First-principles data

the TiFe2Co5(100) surface (space group No. 139) (3.9 Å thick layer) was studied in PBEsol (remark: doubtful), where its net spin moment equals 1.54 μB per atom.
Within PBEsol, the (100) surface of In2AlPSb2 (space group I-4m2) (4.4 Å film) is found to have an ionization potential of 4.86 eV.
Pd3NiSe4 (space group No. 84) was studied in r²SCAN, where its a-axis lattice constant equals 6.718 Å and its cell parameter along the c axis equals 6.877 Å.
Within PBEsol, C substituting for B in Ta5GaB2 (space group Fmmm) (1 in 8) is found to have a density of states within about 0.4 eV of the Fermi energy of 0.441 states/eV per atom.